DFT results

compound, space group, method, result
orthorhombic MoTaCsSe2S2, "Pmm2, orthorhombic", r2SCAN+rVV10, density 6.00 g/cm³; energy above competing phases -2 meV/atom; cohesive energy 4.99 eV/atom
monoclinic V2BeF12, "P2_1, monoclinic", r2SCAN+U+rVV10, volume 11 Å³ per atom
cubic NiMgCaH4, "P2_13, cubic", r2SCAN meta-GGA, density 2.81 g/cm³; energy above competing phases -26 meV/atom; cohesive energy 3.02 eV/atom
cubic Bi15RuPr32Sb15Te, "Pm-3m, cubic", r2SCAN+rVV10, volume 34 Å³ per atom
orthorhombic Pt2NiP6, "Pbca, orthorhombic", r2SCAN meta-GGA, shear modulus 124 GPa; Young's modulus 302 GPa
tetragonal Hf16Mg15GeN32, "P-4m2, tetragonal", r2SCANh, density 8.65 g/cm³; energy above competing phases 46 meV/atom
tetragonal TaHf2Si2, "P4/mbm, tetragonal", DFT (PBEsol), volume 17 Å³ per atom
Hf2BTe, P63/mmc, r2SCAN meta-GGA, energy of formation -0.9 eV per atom
trigonal Th2O2S, "P-3m1, trigonal", r2SCAN meta-GGA, net moment 0.0 μB per atom
Sr2AgSF3, P4/nmm, HSE06 hybrid DFT, calculated least direct gap 2.50 eV; calculated band gap with spin-orbit coupling 2.49 eV
Pt4CuAl, Cmmm, DFT (PBEsol), net moment 0.0 μB per atom
NaLiSr4Co16Al12Si4, P4mm, r2SCAN meta-GGA, net moment 0.0 μB per atom